Relaxed structures from a DFT study of B on Si's site next to Hf on Si's site in SiO2 (P3221)

They can include metastable forms, forms that only their symmetry keeps from distorting, and reference structures, such as a clean host or a free molecule. Many lattices were held, and may come from another functional. Learned potentials proposed many of the starting structures, and made any amorphous part.

A supercell with the defect (1 B, 1 Hf, 96 O and 46 Si atoms, net moment 1 μB), relaxed in HSE06:
144
Lattice="-12.2981 4.2602 0 -2.4596 -12.7805 0 7.3788 4.2602 10.8321" pbc="T T T"
Si -3.608 -6.274 0.008
Si -6.058 -2.021 0.008
Si -8.48 2.181 0.103
B -13.609 -6.204 0.204
O -12.187 -6.334 0.412
O -4.556 -10.224 0.607
O -4.598 -1.784 0.646
O -9.55 -1.735 0.635
O -11.932 2.468 0.601
O -7.177 -6.017 0.71
O -2.191 -5.973 0.702
O -6.998 2.378 0.686
O -9.684 -6.777 1.055
O -4.68 -6.744 1.113
O -2.117 -2.517 1.148
O -12.028 -2.456 1.154
O -7.086 -2.493 1.159
O -9.49 1.64 1.244
O -4.519 1.696 1.158
O -2.054 -10.632 1.375
Si -11.166 -6.548 1.655
Si -3.587 -10.627 1.835
Si -6.108 -6.5 1.814
Si -1.174 -6.497 1.838
Si -8.549 -2.255 1.789
Si -3.566 -2.24 1.8
Si -5.971 1.897 1.825
Si -10.964 1.964 1.809
O 0.76 -3.659 2.434
O -9.091 -3.636 2.408
O -1.598 0.723 2.418
O -11.542 -7.871 2.492
O -6.592 -7.88 2.483
O -1.716 -7.872 2.467
O -4.098 -3.591 2.495
O -6.502 0.525 2.48
O -11.101 -5.299 2.696
O -3.452 -1.077 2.908
O -3.703 -9.536 3.024
O -5.979 -5.364 2.951
O -1.087 -5.408 3.021
O 1.381 -1.157 2.952
O -8.477 -1.141 2.953
O -5.909 3.018 2.974
Si -10.105 -4.294 3.477
Si -7.513 -8.565 3.613
Si -2.657 -8.474 3.635
Si -0.132 -4.269 3.628
Si -5.064 -4.224 3.62
Si -7.534 -0.012 3.601
Si -2.521 0.062 3.563
Si -10.003 4.251 3.63
O -8.553 -7.501 4.219
O -10.979 -3.15 4.207
O -8.454 1.167 4.196
O -3.539 -7.308 4.3
O -6.029 -3.094 4.251
O -1.053 -3.119 4.27
O 1.345 1.102 4.302
O -3.48 1.155 4.257
O -9.212 -5.02 4.609
O -1.554 -0.573 4.688
O -1.715 -9.154 4.754
O 0.837 -4.89 4.76
O -4.154 -4.825 4.808
O -6.685 -0.619 4.827
O -9.06 3.625 4.784
O -4.118 3.647 4.795
Si -8.624 -6.333 5.323
Si 1.307 -6.302 5.381
Si -6.071 -1.978 5.413
Si -1.084 -1.947 5.373
Si -8.522 2.24 5.401
Si -3.593 2.263 5.425
Si 1.285 2.264 5.416
Si -3.647 -6.205 5.463
O -7.148 -6.072 5.923
O -4.587 -1.658 5.947
O -9.515 -1.863 6.014
O 0.372 -1.757 6.026
O 2.745 2.537 6.043
O -2.202 -5.974 6.13
O -7.067 2.444 6.06
O -2.152 2.528 6.086
O 0.282 -6.757 6.541
O -2.109 -2.363 6.54
O -7.114 6.001 6.545
O -4.69 -6.709 6.587
O -7.008 -2.499 6.637
O 2.792 -2.546 6.571
O -4.607 1.734 6.568
O 0.309 1.79 6.608
Si -6.197 -6.562 7.138
Si -3.584 -2.133 7.12
Si -1.154 -6.511 7.23
Si -8.512 -2.281 7.205
Si 1.336 -2.28 7.207
Si -6.064 1.948 7.222
Si -1.147 2.033 7.242
Si 3.743 2.019 7.202
O -4.215 4.802 7.749
O -4.143 -3.494 7.758
O 3.21 0.646 7.845
O -1.662 -7.897 7.872
O -8.991 -3.671 7.857
O 0.802 -3.651 7.86
O -6.555 0.562 7.887
O -1.659 0.655 7.884
O -6.251 -5.474 8.328
O 3.809 -5.389 8.339
O -3.574 -1.044 8.308
O -1.052 -5.413 8.402
O 1.392 -1.161 8.367
O -6.024 3.054 8.4
O -1.084 3.145 8.405
O 3.858 3.131 8.366
Si 2.36 -8.535 9.017
Si -0.123 -4.264 9.034
Si -7.496 -0.073 9.034
Si -2.621 0.036 9.016
Si 2.316 -0.014 9.01
Si -5.084 4.224 8.982
Si -0.124 4.264 9.043
Hf -5.276 -4.071 9.176
O -5.998 5.373 9.644
O 1.452 -7.37 9.653
O -1.062 -3.12 9.66
O 1.382 1.097 9.703
O -3.562 1.154 9.685
O -1.055 5.393 9.709
O 3.931 -3.196 9.753
O -6.685 -2.837 9.953
O 3.286 -0.66 10.123
O -4.118 3.657 10.144
O 0.798 -4.888 10.202
O -6.514 -0.768 10.16
O -1.702 -0.627 10.158
O 0.827 3.62 10.177
O 5.747 3.607 10.173
O -4.114 -4.928 10.419
Si 1.367 -6.261 10.822
Si -1.214 -2.01 10.82
Si 6.265 2.223 10.812
Si -3.628 2.285 10.83
